Calculated properties

## InAl3PSb3 (R3m)
HSE06 results
min. optical phonon freq. at Γ (imag. as negative): 61.18 cm-1

## RbBrF2 (P63/mmc)
r2SCAN results
mean high-frequency relative permittivity: 2.110
n∞ (orientational average): 1.453
double refraction (ne − no): 0.202

## Cu2CaSnSe3S (Cm)
r2SCAN results
CBM effective mass: 0.17 m_e

## CdLaYAl (F-43m), on the lattice of MgLaYAl
PET-MAD-S 1.6 (machine-learned potential) results
remark: without LO-TO splitting
highest optical phonon frequency at Γ: 185 cm-1

## LaYTa2O8 (P2)
vdW-DF-cx results
ΔHf: -3.4 eV atom⁻¹

## EuOH (R-3m)
HSE06 results
largest local magnetic moment (spin contribution): 5.984 μB

## Ba3SrN4I2 (P1)
r2SCAN-L results
ΔHf: -1.2 eV atom⁻¹

## NaSr2LaSe4 (P2/m)
r2SCAN results
CBM effective mass: 0.49 m_e